First-principles data

| compound | space group | system | theory | remark | result | observed |
|---|---|---|---|---|---|---|
| Sn2Ge2SSe3 | Pm | +1% biaxial strain in the (001) plane | rVV10 | - | volume 26.6 Å^3/atom | - |
| AgRbBi2S4 | C2 | - | HSE06 | - | ΔEf -0.49 eV/atom | - |
| YTi3 | P63/mmc | on the lattice of YZr3 | HSE06 | - | D(E) averaged from about 0.2 eV below to about 0.2 eV above EF 0.977 states/eV per atom | - |
| W2Ta2C3 | C2/m | - | PBEsol | - | frequency of the lowest Γ-point optical mode (negative values denote imaginary frequencies) 113.7 cm-1 | - |
| rock-salt SrO | Fm-3m | - | HSE06 | - | calculated band-gap energy 4.77 eV | band gap 5.8 eV |
| TiF3 (titanium trifluoride) | Pm-3m | - | MS1 | - | D(E) averaged from about 0.2 eV below to about 0.2 eV above EF 0.591 states/eV per atom; mean Fermi speed 2.439 10⁵ m/s; spin polarization P close to the Fermi level 100 %; largest on-site spin moment 0.949 Bohr magnetons | - |
| sphalerite-type cadmium selenide | - | -0.8% uniaxial strain along [111] | AM05 | - | E_strain 0.192 meV per atom; σ (uniaxial, tension positive) -0.481 GPa | - |
| Ga6N5As | P31m | - | r²SCAN+D3(BJ) | - | electron band mass 0.15 m₀ | - |
| Ba3OS2 | P-3m1 | - | SevenNet-0 (machine-learned potential) | - | frequency of the lowest Γ-point optical mode (negative values denote imaginary frequencies) 53.01 cm-1 | - |
| titanium dioxide(B) | C2/m | +1.5% uniaxial strain along [001] | MVS | - | calculated Eg^dir 3.511 eV | unstrained TiO2 (anatase, I41/amd): smallest direct gap 3.5 eV |
| ScMn2Si2 | I4/mmm | - | HSE06 | - | calculated band-gap energy 0.00 eV | - |
| In2Ga4PAs5 | Pmm2 | - | HSE06 | - | lattice parameter along the a axis 4.090 Å; unit-cell parameter b 12.27 Å; c 5.793 Å; density 5.224 g/cm³; average nearest-neighbour interatomic distance 2.458 Å; mean interatomic distance between indium and its 4 nearest neighbouring atoms 2.607 Å | - |
| CaMg2Au3 | P4/mmm | - | r2SCAN | - | ΔEf -0.67 eV/atom | - |
| RuO4 (ruthenium tetroxide) | I-42m | at 1.5 GPa | vdW-DF3-opt2 | - | frequency of the lowest Γ-point optical mode (negative values denote imaginary frequencies) 118.5 cm-1 | - |
| In2Ga2PAs3 | Pmm2 | - | MS-B86bl | - | volume 25.4 Å^3/atom | - |
| WRh2 | Cmcm | - | r²SCAN+rVV10 | - | D(E) averaged from about 0.2 eV below to about 0.2 eV above EF 0.607 states/eV per atom | - |
| Mg2Pb4S3Se3 | Cm | - | PBEsol | - | polycrystalline transverse sound velocity 2.042 km/s; θD^el 234.3 K | - |
| AlGaO2Cl2 | Pmm2 | - | DD-RSH-CAM | - | calculated Eg^dir 7.820 eV | - |
| VPtGe | P21/m | - | BEEF-vdW | - | D(E) averaged from about 0.2 eV below to about 0.2 eV above EF 0.566 states/eV per atom | - |
| Mg2Hg2S3Se | R3m | -1% biaxial strain in the (11-20) plane | r2SCAN | - | frequency of the lowest Γ-point optical mode (negative values denote imaginary frequencies) 19.37 cm-1 | - |
| Ta2CTe2 | R-3m | - | rVV10 | - | compression modulus 61 GPa | - |
| Ti2CuSn | P4/mmm | - | HSE12s | - | D(E) averaged from about 0.2 eV below to about 0.2 eV above EF 0.677 states/eV per atom; mean Fermi speed 3.454 10⁵ m/s; arithmetic mean of the Voigt and Reuss shear moduli 53.85 GPa; isotropic Young's modulus in the Voigt–Reuss–Hill (VRH) scheme 140.3 GPa; elastic stiffness coefficient c11 157.3 GPa; elastic stiffness coefficient c12 79.33 GPa | - |
| Hg7Se3Te4 | R3m | - | r2SCAN | - | ΔEf -0.21 eV/atom | - |
| PtBiTe | Pmn21 | +0.8% uniaxial strain along [001] | r2SCAN | without LO-TO splitting | ω_max(Γ) 156 cm-1 | - |
| CuAgB2S4 | I-4 | - | PBEsol | - | volume 14.7 Å^3/atom | - |
| IrAu3 | I4/mmm | - | HSE03 | - | D(E) averaged from about 0.2 eV below to about 0.2 eV above EF 0.744 states/eV per atom; mean Fermi speed 3.082 10⁵ m/s | - |
| Rb2LaBiTe4 | P2/m | on the lattice of Cs2LaBiTe4 | PBEsol | - | frequency of the lowest Γ-point optical mode (negative values denote imaginary frequencies) 31.76 cm-1; mean clamped-ion dielectric constant 7.990; directionally averaged long-wavelength refractive index 2.827 | - |
| Zn3CdAs4P4 | P1 | - | LDA | - | ΔEf -0.07 eV/atom | - |
| LaAl2B2 | P-3m1 | on the lattice of LaAl2C2 | r²SCAN+D3(BJ) | - | D(E) averaged from about 0.2 eV below to about 0.2 eV above EF 0.380 states/eV per atom | - |
| KAgO2 | C2/c | +0.5% biaxial strain in the (001) plane | r2SCAN | - | static dielectric constant κ 6.2 | - |
| ZnTe (zinc telluride) | P63/mmc | - | r2SCAN | - | density 6.766 g/cm³; average nearest-neighbour interatomic distance 2.872 Å; lattice parameter along the a axis 4.053 Å; c 6.660 Å; ⟨dNN⟩ (Zn site, 6-fold coordination) 2.872 Å | ZnTe (F-43m): density 5.72 g/cm³ |
| D022 niobium trialuminide | - | - | optB88-vdW | - | D(E) averaged from about 0.2 eV below to about 0.2 eV above EF 0.163 states/eV per atom; mean Fermi speed 2.838 10⁵ m/s | - |